| formula | theory | wire-grid polarizer extinction ratio at 248 nm [dB] | TM transmittance of the wire-grid polarizer at 248 nm [%] |
|---|---|---|---|
| mullite-type BiMn2O5 | Meep, on r²SCAN with the gap of HSE06 | 30.9 | 43 |